Simulation summary

baddeleyite-type HfO2, zirconium incorporated on the hafnium sublattice next to sulfur incorporated on the oxygen sublattice, charge +1, spin 1/2, on the O site with 3 Hf at a mean 2.08 Å, about C1 symmetry, nucleus: S with 2 O at 2.35 to 2.58 Å, 3 Hf at 2.43 to 2.78 Å and 1 Zr at 2.89 Å, part of the defect and with the most spin
functional: PBEsol on HSE06 geometries
remark: this charge is never the stable one; the isotropic part lacks core polarization
isotropic ³³S hyperfine coupling a: 25.9 MHz
axial ³³S hyperfine coupling b (A∥ = a + 2b): 52.3 MHz

alpha-quartz SiO2 [P3221], silicon vacancy defect next to sulfur incorporated on the oxygen sublattice, charge -1, spin 1/2, about C1 symmetry, nucleus: S with 1 O at 1.63 Å and 1 Si at 2.26 Å, part of the defect and with the most spin
functional: r2SCAN on HSE06 geometries
remark: this charge is never the stable one; the isotropic part lacks core polarization
isotropic ³³S hyperfine coupling a: 94.6 MHz
axial ³³S hyperfine coupling b (A∥ = a + 2b): 63.2 MHz